Within PBE, L1₀-ordered AuAg (ε_biax = -0.5% in the (100) plane) is found to have a unit-cell parameter c of 4.190 angstrom, a crystal density of 14.27 g/cm^3, a mean nearest-neighbor separation of 2.896 angstrom, a min. Ag–1NN distance of 2.896 angstrom, a maximum distance from Ag to its first-shell neighbors of 2.936 angstrom and a (100) out-of-plane strain of 0.466 %.
Within revTPSS, BaCaNb2O6 (space group P4/mmm) (on the lattice of SrCaNb2O6) (remark: doubtful) is found to have an electronic density of states near the Fermi level (within about 0.2 eV) of 0.238 states/eV per atom.